{"formula": "wurtzite AlN", "sg": "P63mc", "case": "O on N's site next to interstitial H, charge 0, atom: Al with 1 H at 1.69 Å, 3 N at 1.89 to 1.94 Å and 1 O at 2.02 Å, 1.7 Å from the defect", "xc": "PBEsol ΔSCF on r²SCAN geometries", "remark": "such values missed their lab check, which had only other elements", "Al 2p core-level shift relative to the perfect crystal [eV]": 0.37}